Formula  Symmetry  Functional  Calculated band gap [eV]
Cl12 Pb3 Tl5  P6̄2m  r²SCAN+rVV10  0.00
C₆H₈Br₂Cl₄N₄Pd  C2/c  HSE06 hybrid DFT  3.29
Cd1 Rb4 Sb2  R3̄m  HSE06 hybrid DFT  1.31
C₃₂H₂₈CuN₄O₈  P1̄  r²SCAN+rVV10  1.71
Ac3 Li1 Mn2 O9  P3̄m1  r²SCAN+U  2.65
As1 C1 Co1 Na3 O7  P2₁  HSE06 hybrid DFT  4.57
B1 Cu1 O5 Pa1  C2/c  HSE06 hybrid DFT  3.73
RbCaYCl6  P-31c  HSE06 hybrid DFT  6.86